Computed values

M-phase (P21/c) Hf0.5Zr0.5O2 (010) film with 6 layers of metal ions and vacuum on both sides, Hf/Zr in alternate layers, double-sided adsorption, 1 NH3 per side, cell area 27 Å²
functional: r2SCAN+rVV10
remark: not checked against measurements; sensitive to the arrangement of H
average bond length d of NH2 with 2 cation neighbors on the lower-vacuum-level side: 2.24 angstrom
average Bader charge q(NH2) at sites with 2 nearest-neighbour cations on the face of lower vacuum level: -0.58 e
avg. O bond length (O CN = 2, lower-E_vac side): 2.03 angstrom
average net charge from Bader partitioning for oxygen bonded to 2 cations at the surface with the lower vacuum energy level: -1.27 e
avg. O bond length (O CN = 3, lower-E_vac side): 2.15 angstrom
average net charge from Bader partitioning for oxygen bonded to 3 cations at the surface with the lower vacuum energy level: -1.33 e